DFT results

## Lu₆As₂PSb₃ (space group C2/m, #12)
r2SCAN results
remark: without LO-TO splitting
highest phonon wavenumber at q = 0 (without LO–TO splitting): 260 cm⁻¹

## NbMoAg₂Al₄ (space group P-4m2, #115), lattice fixed to that of NbMoCu₂Al₄
r2SCAN results
DOS within ~0.2 eV of E_F: 0.585 states/eV per atom

## TiAgAl5 (space group P4/mmm)
r2SCAN results
density: 4.070 g/cm³
avg. NN distance r_NN: 2.697 Å
a: 3.962 Å
unit-cell edge length c: 7.553 Å
mean Ag-site bond distance (CN = 8): 2.656 Å

## NaScO₂ (space group P6₃/mmc, #194)
DD-RSH-CAM results
theoretical E_g (direct): 7.903 eV